PBE0-D3(BJ)//ωB97X-D3(BJ) predicts that H atom loss from gaseous GaHI2 to form GaI2 (remark: not checked against measurements) has an energy required to break the bond at T = 0 K of 2.89 eV.

PBEsol gives F migration by the interstitial mechanism in Ta (Im-3m) (path: the lowest for long-range travel) (remark: this method missed its lab check) a migration volume ΔVm = ∂Em/∂P of 1.5 Å^3, a rate of change of the diffusion barrier with equibiaxial tensile strain in the (110) plane, lowest value over orientations of -25 meV/%, a maximum ∂Em/∂ε_biax over orientations, (110) plane, tensile strain positive of -5 meV/%, a (∂Em/∂ε)_min over orientations, uniaxial stress along [100], tension positive of -14 meV/% and a (∂Em/∂ε)_max over orientations, uniaxial stress along [100], tension positive of 13 meV/%.

r2SCAN+rVV10 gives CF on an otherwise clean Ru(0001) surface (coverage 0.99 per nm², intact) a Q_Bader(adsorbate), net of -0.54 e, a change in work function on adsorption (ΔΦ) of 0.14 eV and an absolute Hirshfeld spin moment of the adsorbate of 0.00 Bohr magnetons.

r2SCAN on r2SCAN+rVV10 geometries gives 2H-WS2 (P63/mmc) with Br on 1.56% of the S sites (5.7×10²⁰ cm⁻³) (bulk layered crystal, periodic array of neutral dopants, at the undoped r2SCAN+rVV10 lattice, no spin-orbit coupling) (remark: not checked against measurements) an energy of the conduction valley at 0.25 of the way from K to H relative to the band edge (undoped host) of 0.168 eV and a change on doping in the energy of the conduction valley at 0.25 of the way from K to H relative to the band edge of 0.100 eV.